DFT results

With r2SCAN meta-GGA, we obtain for Sr substituting for K (Sr_K) in rhombohedral Au₃Rb₂KSb₂ (space group R3̄m) (site fraction 1/4) (remark: doubtful) a substitution energy of 0.5 eV. Calculations on I substituting for Te (I_Te) in trigonal Zn₃MgS₃Te (space group P3m1) (site fraction 1/4) with DFT (PBE) (remark: doubtful: it includes the strain energy of another functional's geometry) yield a substitution energy of 0.9 eV. Calculations on Lu substituting for Ba (Lu_Ba) in cubic TaBaO₃ (space group Pm3̄m) (site fraction 1/8) with DFT (PBEsol) (remark: doubtful: it includes the strain energy of another functional's geometry) yield a substitution energy of 2.9 eV. Calculations on N substituting for O (site 4 of 4) in MgZn3O4 (space group P3m1) (1 in 16) with r2SCAN+D4 yield a substitution energy of 5.0 eV. With PBE+D3(BJ), we obtain for Re substituting for Mo (site 1 of 3) in Mo3VS8 (space group Pmm2) (1 in 6) a substitution energy of 1.1 eV. Calculations on Sb substituting for Ti (Sb_Ti) in cubic TiKRbCl₆ (space group F4̄3m) (site fraction 1/4) with DFT (PBEsol) yield a substitution energy of 4.4 eV. Calculations on Mn substituting for Cu (Mn_Cu) in cubic Cu₂O (space group Pn3̄m) (site fraction 1/32) with DFT (PBE) yield a substitution energy of -0.1 eV. Calculations on Ge substituting for Al (Ge_Al) in rhombohedral AlInSb₂ (space group R3m) (site fraction 1/7) with PET-OMAD-S (machine-learned potential) yield a substitution energy of 0.7 eV.